DFT results

Compound  Space group  Case  Functional  Remark  Result
gaseous W(CO)4(NH3)⁻  -  doublet, anion of: amminetetracarbonyltungsten  ωB97X-D3(BJ)  -  Hirshfeld charge on the W atom -0.07 e; least positive Hirshfeld charge on one carbonyl ligand -0.31 e; most positive Hirshfeld charge on one carbonyl ligand -0.27 e; Hirshfeld charge on the ammine ligand 0.23 e; Hirshfeld spin population on the W atom 0.40; lowest Hirshfeld spin population on one carbonyl ligand -0.05
La on Hf's site in a stack of amorphous HfO2 and amorphous SiO2 between TiN(001) electrodes with 1.7 more O per nm²  -  11.2 Å from the electrode's outer plane at interface 2 (with the amorphous SiO2) and 0.3 Å from the boundary between the oxides, in the amorphous HfO2, at a site bonded to 6 O, 8.6×10¹³ per cm²  r2SCAN  one site in one model; includes a wider rearrangement of the stack; not checked against measurements  formation energy at the electrode's Fermi level (against double hcp La and hcp Hf) -1.60 eV
amorphous In-Ga-Zn oxide (In:Ga:Zn = 2:3:1)  -  Ga atom (with a share of the trapped electrons; neighbours O at 1.95, 1.98 and 2.02 Å; nearest metal In at 2.84 Å; 4.28 Å from the defect) at an O vacancy holding one H (charge -1; as H on metal; the missing O was bonded to 1 In and 2 Ga; nearest metals Ga at 1.6 Å, Ga at 2.2 Å, In at 2.5 Å, Ga at 2.7 Å and Ga at 3.5 Å)  HSE06 ΔSCF on r2SCAN geometries  not checked against measurements; a learned potential made the glass; it may ionize in a larger cell; metals trap two of the electrons, and in HSE06 such forms are almost never as stable as charge +1; without the cell's charged background, about 0.2 eV higher per unit of positive charge  core-level Ga 2p binding-energy shift (relative to its element's mean in the defect-free film) -0.68 eV
α-Al₂O₃ (0001) (hydroxylated, bridging OH: 15.3 nm⁻²)  -  C atom (in C8H11O2Si; bonded to 2 C and Si) of the adsorbed product of the step O-H* + SiPh(OMe)3 → O-SiPh(OMe)2* + MeOH, at a coverage of 0.73/nm²  r2SCAN ΔSCF on r2SCAN+rVV10 geometries  not checked against measurements; the product may have lower forms  core-level C 1s binding-energy shift (relative to C bonded to 2 C and Si in gaseous SiPh(OMe)3) -0.81 eV; initial-state part of the C 1s shift (relative to C bonded to 2 C and Si in gaseous SiPh(OMe)3) -0.02 eV; final-state (screening) part of the C 1s shift (relative to C bonded to 2 C and Si in gaseous SiPh(OMe)3) -0.79 eV
amorphous SiO₂ surface bearing 4.1 OH groups per nm²  -  reaction O-[C4H12NSi]* + HfCp2Cl2 → O-Hf(C5H5)2Cl* + [C4H12NSi]Cl (HfCp2Cl2 = dichlorobis(cyclopentadienyl)hafnium) at a full inhibitor layer of bis(dimethylamino)dimethylsilane (bound by SiMe2(NMe2)2 + H* → SiC4H12N* + C2H7N; 2.1 per nm²), lateral cell area: 1.45 nm²  rev-vdW-DF2//r2SCAN+rVV10  not checked against measurements; a higher saddle may lie on the way; one patch of a glass that a learned potential made; the slab has a lower form  transition-state energy (relative to the separated reactants) 2.37 eV; activation barrier (from the adsorbed state) 3.18 eV
non-crystalline Ga₂O₃  -  O atom (neighbours Ga at 1.91 Å (which has 4 O), Ga at 1.91 Å (4 O), Ga at 1.99 Å (5 O), Ga at 2.23 Å (5 O)), quenched sample no. 3, free of defects, convolved with a 1 eV broadening function, energies calibrated on the observed peak of ZnO  LAK with a full core hole on r2SCAN geometries  not checked against measurements; a learned potential made the glass  peak cross-section of the O K-edge absorption (1st of 3 peaks) 1.37 Mb; peak cross-section of the O K-edge absorption (2nd of 3 peaks) 0.95 Mb; peak cross-section of the O K-edge absorption (3rd of 3 peaks) 0.41 Mb
cubic W  #229  stretched along [111] with all other stress components relaxed to a constant 8 GPa hydrostatic pressure, stress and strain in excess of their hydrostatic values  RPBE  -  true tensile stress (at 1% tensile strain) 3.79 GPa; true tensile stress (at 2.5% tensile strain) 8.84 GPa; true tensile stress (at 5% tensile strain) 16.0 GPa; true tensile stress (at 7.5% tensile strain) 22.0 GPa; true tensile stress (at 10% tensile strain) 26.3 GPa; true tensile stress (at 12.5% tensile strain) 30.3 GPa
surface reaction CH₂CHCCH₂O(ads) + O(ads) → CHCHCCH₂O(ads) + OH(ads) on Ru(10-11)  -  -  harmonic transition-state theory on rev-vdW-DF2  this method missed its lab check on barriers  log10 of the forward rate constant in s⁻¹ (200 °C, per site at unit coverages) 1.1; log10 of the forward rate constant in s⁻¹ (300 °C, per site at unit coverages) 3.3; log10 of the forward rate constant in s⁻¹ (400 °C, per site at unit coverages) 4.8; log10 of the backward rate constant in s⁻¹ (300 °C, per site at unit coverages) 5.9
zinc-blende SiGe  F-43m  interstitial B, an ordered alloy, net spin 1 μB at charge 0 and 0 μB at charge -1, in a metastable form at charge 0  HSE06  one charge is never the lowest (negative U)  mass-weighted displacement ΔQ between the charge states (0/-1) 4.32 amu^½ Å; largest displacement of an atom between the charge states (0/-1) 0.45 Å
the reaction SiH2OC(CH3)(CHC(CH3)(O))* → SiHOC(CH3)(CHC(CH3)(O))* + H* on Ir(211)  -  -  harmonic transition-state theory on RPBE//rev-vdW-DF2  the saddle is mainly another motion than the bond's breaking  log10 of the backward rate constant in s⁻¹ (300 °C, per site at unit coverages) 0.6
surface reaction SiF₂N(CH₃)₂_ads → N(CH₃)₂_ads + SiF₂_ads at the Ni/Si-terminated (111) surface of NiSi  -  -  optB88-vdW//rev-vdW-DF2  the same calculation in rev-vdW-DF2 missed its lab check  activation barrier from the adsorbed reactant 0.84 eV
Si(100)-(2×1):H,OH with one of each on every dimer and all OH along the same edge of the row  -  O atom (in a molecule with no bond to the surface; bonded to C; accepting an H bond from O) of intact adsorbed HCOOH, at a coverage of 0.85/nm²  HSE06 ΔSCF on r2SCAN+rVV10 geometries  not checked against measurements; at best metastable, as a reacted form is lower; less sure, as electrons probably drifted into a level that the hole pulls down  core-level O 1s binding-energy shift (relative to O bonded to C in gaseous HCOOH) -1.93 eV
C15 TaV₂  #227  r2SCAN-relaxed structure  PBEsol  -  product ρλ of resistivity and mean free path (constant mean free path) 9.02 ×10⁻¹⁶ Ω m²
amorphous In-Ga-Zn oxide (In:Ga:Zn = 5:1:6)  -  O atom (bonded to 1 In and 3 Zn; 3.12 Å from the defect) at an O vacancy holding one H (charge +1; as H on metal; the missing O was bonded to 1 In, 1 Ga and 2 Zn; nearest metals Zn at 1.9 Å, In at 2.0 Å, Ga at 2.9 Å, Zn at 3.5 Å and Zn at 3.6 Å)  r2SCAN  not checked against measurements; a learned potential made the glass; includes a lasting rearrangement of the glass; without the cell's charged background, about 0.2 eV higher per unit of positive charge; with the core hole its sign may differ  initial-state O 1s binding-energy shift (relative to its element's mean in the defect-free film) -0.07 eV; initial-state O 1s binding-energy shift (relative to the same atom without the defect) -0.04 eV
underdense amorphous InGaZnO₄ of density 5.53 g/cm³  -  O atom (neighbours Ga at 1.81 Å (which has 3 O), In at 2.16 Å (5 O), In at 2.18 Å (6 O); 3.17 Å from the defect) at an O vacancy (charge +1; the missing O was bonded to 3 In and 1 Ga; nearest metals In at 1.8 Å, Ga at 2.0 Å, In at 2.5 Å, In at 2.6 Å and Zn at 3.2 Å)  LAK on r2SCAN geometries  a learned potential made the glass; this form is never the stable one in HSE06  net s spin on the atom (in its PAW sphere) 0.004 electrons; net p spin on the atom (in its PAW sphere) 0.060 electrons
borophosphosilicate glass (BPSG) with 3 B and 2 P atoms per 14 Si atoms (Si₂₈B₆P₄O₇₅ cell)  -  reaction P-O + NH3 → P-NH2 + H-O of one molecule with one P-O bond, at one 1.56 Å bond picked for a low transition state, with the attacked P bonded to 4 O, and the leaving O to 1 B and 1 P at an angle of 110° to the bond, at the transition state  r2SCAN+rVV10  the glass is a bond-switching model; other bonds change too; the highest of 2 saddles  imaginary wavenumber with the rest of the glass held still 1282 cm-1; distance from the attacked P to the leaving O 1.57 Å; distance from the attacked P to the molecule's N 1.87 Å; distance from the molecule's N to the transferred H 1.31 Å; distance from the leaving O to the transferred H 1.21 Å
wurtzite GaN with Be on 6.25% of the cation sites and compensating vacancies on 2.08% of the N sites  -  stress-free, one quasi-random Ga45Be3N47 cell, single domain  PBEsol  not checked against measurements  elastic constant C11 326 GPa; elastic constant C12 122 GPa; elastic constant C13 89 GPa; elastic constant C33 362 GPa; elastic constant C44 85 GPa
loss of a neutral Ge atom from gaseous GeF⁺ to give F⁺  -  -  ωB97M-V//ωB97X-D3(BJ)  not checked against measurements; an atom's spin-orbit lowering may be too small  dissociation energy at 0 K 15.28 eV
the reaction TiCp(NH)Cl3* → TiCpCl3* + NH* on N/Ti-terminated TiN(100)  -  -  r2SCAN+rVV10//rev-vdW-DF2  the same calculation in rev-vdW-DF2 missed its lab check  activation barrier from the adsorbed reactant 2.22 eV
polar orthorhombic (Pca21) ZrO₂ with Pb on 9.38% of the cation sites and compensating vacancies on 4.69% of the O sites  -  fully relaxed, one Zr₂₉Pb₃O₆₁ special quasirandom structure (SQS), single-domain, x_1 along the long axis and x_3 along P, with P referenced to fluorite  r2SCAN+rVV10  -  clamped-ion piezoelectric constant e33 0.63 C/m²; internal-strain part of the piezoelectric constant e33 -2.28 C/m²; clamped-ion elastic constant C33 384 GPa
bare β-Si3N4(0001)  -  band of the N-C stretch of CH3 bonded to N (mixed with the C-C stretch of CH3 bonded to C; skeletal bend at Si bonded to four N; the lower in wavenumber of 2 such; one mode per cell) at the reacting site after the step Hf(NEtMe)4 → Hf(NEtMe)3* + NEtMe*, 1.5 nm² cell  rev-vdW-DF2  not checked against measurements; the product may have lower forms  infrared intensity (per cell, field normal to the surface) 0.1 km/mol
thermal ALD of Rh on Rh(111) from Rh(acac)(cod), then N2O  -  doses: 10 Pa for 2 s then 100 Pa for 10 s, with 5 s purges, acac: acetylacetonate, cod: 1,5-cyclooctadiene  a mean-field microkinetic model on r2SCAN+rVV10//rev-vdW-DF2 (worse than guessing on published processes)  this model missed its lab check; the model has no sink for the precursor's carbon, so any that stays limits growth; no sign that the precursor is stable; the slab's lower magnetic state isn't used  highest temperature of the ALD window (scanned from 50 to 400 °C) 400 °C
the reaction MoO2Cl2* + Al* → MoO2Cl* + AlCl* on Mo(321)  -  -  optB88-vdW//rev-vdW-DF2  the same calculation in rev-vdW-DF2 missed its lab check; the barrier may be too low, as DFT didn't follow the whole path  activation barrier from the separately adsorbed reactants 0.62 eV
cubic Cu  #225  solute element Sn at the (111)-oriented free surface, stepped (557) surface, no reconstruction, close-packed A steps separated by 12.4 Å terraces, one step-edge Cu replaced by Sn every 7.6 Å along the edge  PBEsol  converged only to about 0.04 eV  change in the work function from the clean surface's 0.03 eV
the aqueous conversion of [Hf(HO2)(OH)3(H2O)2] (distorted pentagonal bipyramidal, singlet, ligand bound by 1 O and 1 OH, protonated at coordinated O) to [Hf(HO2)(OH)3(H2O)] (octahedral, singlet, ligand bound by 1 O and 1 OH, protonated at coordinated O)  -  balanced by liquid water; ligand, in any protonation state: peroxide  LC-ωPBE-D3(BJ)/SMD//B3LYP-D4 with no outer waters  not checked against measurements  standard Gibbs energy change at 25 °C -2.8 kJ/mol
AlN(10-10), with one OH on each top Al and one H on each top N  -  band of the N-H stretch of weakly hydrogen-bonded NH bonded to three Al (6 modes per cell), 0.9 nm² cell  r2SCAN+rVV10  not checked against measurements  infrared intensity (per cell, field normal to the surface) 96 km/mol
one I-for-Al substitution 5.3 Å deep in Al₃Ta(110) with Al termination  -  -  rev-vdW-DF2  -  height of I above the clean surface's top atoms -5.23 Å; displacement of I from the lattice site 0.11 Å; distance from I to the nearest Ta 2.82 Å; distance from I to the nearest Al 2.84 Å; Bader charge of I -1.00 e; largest displacement of a host atom 0.30 Å
Hf₀.₅Zr₀.₅O₂ + 18.8 at.% Fe (cation basis), orthorhombic Pbca, antipolar, with 4.69% of O sites empty to balance the dopant charge  -  zero pressure, one Hf₁₃Zr₁₃Fe₆O₆₁ SQS  r2SCAN+rVV10  -  effective coordination number of Fe 5.1; mean bond length of Fe 2.004 Å; effective coordination number of Hf 6.6; mean bond length of Hf 2.126 Å; effective coordination number of Zr 6.6; mean bond length of Zr 2.134 Å
amorphous In-Ga oxide (In:Ga = 2:1)  -  O atom (bonded to 4 In at 2.09 to 2.28 Å), defect-free, quenched sample 1  r2SCAN  such values missed their lab check; a learned potential made the glass  quadrupole coupling C_Q of ¹⁷O 1.97 MHz; field-gradient asymmetry η 0.64
layer of surface-bound CH₃ on a (110) slab of tetragonal MoSi₂ terminated by both Mo and Si atoms  -  simulation cell of 1.25 nm² in the surface plane  RPBE//rev-vdW-DF2  not checked against measurements; the surface itself rearranges; a forced packing, past saturation  mean adsorption energy per adsorbate (negative if bound) (11.2 per nm²) -0.84 eV; mean adsorption energy per adsorbate (negative if bound) (12.0 per nm²) -0.62 eV
interstitial hydrogen in amorphous indium zinc oxide (In:Zn = 1:1)  -  site average  r2SCAN  a learned potential made the glass; not checked against measurements; leaves out levels buried in the valence band, so may be too shallow; some of its traps are shallow in r2SCAN, and may ionise in a larger cell  filled Kohn-Sham defect level relative to the conduction band minimum (charge -1, as a hydroxyl beside two trapped electrons) -0.05 eV
organosilicate glass (SiCOH) with CH3/Si = 2/3 (Si₂₇C₁₈O₄₅H₅₄ model)  -  reaction Si-CH3 + CH3OH → Si-OCH3 + CH4 of one molecule with one Si-CH3 bond, a single typical 1.85 Å bond between the attacked Si (bound to 3 O, 1 C) and the leaving C (bound to 3 H, 1 Si, angles to the bond 111°, 111°, 111°)  r2SCAN on r2SCAN+rVV10 geometries  barely checked against measurements; the glass is a bond-switching model; probably about 0.2 eV too low, to judge by coupled cluster on molecules  transition-state energy (relative to the free gas and the empty glass) 2.11 eV; activation barrier (from the molecule's lowest state beside the bond) 2.25 eV